DFT results

| Crystal | Space group | Case | Functional | E_vac − EF [eV] |
|---|---|---|---|---|
| Co2 Ge1 Si1 | #4 | (001) slab, 9.1-Å-thick slab | PBE | 4.52 |
| O5 Ti3 | - | (001)-oriented slab, ca. 10 Å thick, outermost titanium exchanged for hafnium | r2SCAN | 2.39 |
| Hf1 Si4 Ti1 | #38 | (010) slab, 3.6-Å-thick slab | PBEsol | 4.45 |
| Cu1 Li1 Nb1 Zr1 | #25 | (010) slab, 15.2-Å-thick slab | PBE | 3.91 |